Simulation summary

Compound & Symmetry & Case & Theory & Remark & Result \\
\hline
CaCrF5 & C2/m & Fe substituting for Cr (site 1 of 2), 1 in 4 & WC & - & net spin moment of the cell 2 μB; largest spin moment on one atom 4.131 μB \\
Cr2NbSe6 & - & neutral point defect Nb(Cr) in a sheet, supercell of 27 atoms & LDA & doubtful & net spin moment of the cell 11.37 μB \\
CoCuPt4W2 & Pmmm, #47 & point defect Mn(Cu), 1 of 4 replaced & GGA-PBEsol & doubtful & net spin moment of the cell 0.001 μB \\
Ba2P7I & P21/m & S substituting for P (site 5 of 5), 1 in 28 & GGA-PBEsol & - & net spin moment of the cell 1 μB; largest spin moment on one atom 0.149 μB \\
In4Ga2TeSe5 & P3m1 & Si substituting for Ga (next to 1 In and 3 Se), 1 in 6 & r2SCAN+D3(BJ) & doubtful: the moment doesn't fit the electron count, so bands are partly filled on this k-mesh & net spin moment of the cell 0.500 μB; largest spin moment on one atom 0.060 μB \\
F6Li2Ti & P-31m, #162 & point defect O(F), doped with 16.7% oxygen & OFR2 & - & net spin moment of the cell 1 μB; largest spin moment on one atom 0.735 μB \\
columbite-type O2Sn & - & point defect Ir(Sn), 1 of 8 replaced & r2SCAN+D3(BJ)-ATM & - & net spin moment of the cell 1 μB; largest spin moment on one atom 0.551 μB \\
InO6SbSr2 & P21/c, #14 & neutral point defect In(Sb), supercell of 40 atoms & mTASK & - & net spin moment of the cell 2 μB; largest spin moment on one atom 0.225 μB \\
ScAlO3 perovskite & Pnma & Ba substituting for Sc, 1 in 8 & vdW-DF-cx & - & net spin moment of the cell 1 μB; largest spin moment on one atom 0.205 μB \\
Pb4S3Se & P-1, #2 & point defect As(Se), 1 of 4 replaced & GGA-PBEsol & doubtful & net spin moment of the cell 0.123 μB; largest spin moment on one atom 0.026 μB \\
zero-dimensional perovskite Br6Cs4Pb & - & point defect Au(Pb), 1 of 4 replaced & optPBE-vdW & - & net spin moment of the cell 1.006 μB; largest spin moment on one atom 0.360 μB \\
HKO3Se & P-1, #2 & point defect N(O) (next to 1 H and 1 Se), 1 of 12 replaced & r²SCAN & - & net spin moment of the cell 1 μB; largest spin moment on one atom 0.596 μB \\
trigonal GeSb4Te7 & - & point defect Re(Sb) (site 1 of 2), 1 of 12 replaced & GGA-PBEsol & doubtful & net spin moment of the cell 0.434 μB; largest spin moment on one atom 0.205 μB \\
La3O6Y & P-6m2, #187 & neutral point defect V(O), supercell of 30 atoms & GGA-PBEsol & doubtful: the moment doesn't fit the electron count, so bands are partly filled on this k-mesh & net spin moment of the cell 0.936 μB; largest spin moment on one atom 0.043 μB \\
AgCuF6 & P312, #149 & neutral point defect Ag(i), supercell of 24 atoms & r²SCAN & - & net spin moment of the cell 1 μB; largest spin moment on one atom 1.002 μB \\
akimotoite (MgSiO3) & R-3 & Au substituting for Si, 12.5% Au & GGA-PBEsol & - & net spin moment of the cell 1 μB; largest spin moment on one atom 0.354 μB \\
InAlAsSb & Pmn21 & neutral In vacancy, 32-atom cell & GGA-PBEsol & doubtful & net spin moment of the cell 0.179 μB; largest spin moment on one atom 0.047 μB \\
LaNaSe2 & R-3m, #166 & neutral point defect V(Se), supercell of 52 atoms & r²SCAN & doubtful: the moment doesn't fit the electron count, so bands are partly filled on this k-mesh & net spin moment of the cell 1.071 μB; largest spin moment on one atom 0.070 μB \\
CdO6Rb2Se2 & R-3m, #166 & point defect Sb(Se), 1 of 6 replaced & r²SCAN & - & net spin moment of the cell 1 μB; largest spin moment on one atom 0.181 μB \\
As5AuSr8 & I-4, #82 & point defect La(Sr) (site 2 of 2), 1 of 16 replaced & r²SCAN & - & net spin moment of the cell 1 μB \\
CrN2 & P63/mmc, #194 & neutral point defect V(N), supercell of 54 atoms & r²SCAN & - & net spin moment of the cell 1 μB; largest spin moment on one atom 0.401 μB \\
CSi & P3m1, #156 & point defect Co(Si) (site 4 of 5), 1 of 20 replaced & GGA-PBEsol & doubtful & net spin moment of the cell 0.125 μB; largest spin moment on one atom 0.089 μB \\
I6K2Pt & P4/mnc, #128 & point defect Te(I) (5-fold site), 1 of 24 replaced & r²SCAN & - & net spin moment of the cell 1 μB; largest spin moment on one atom 0.426 μB \\
CuGaO6Si2 & R3, #146 & neutral point defect Cu(Ga), supercell of 40 atoms & MS1 & - & net spin moment of the cell 2 μB; largest spin moment on one atom 0.389 μB \\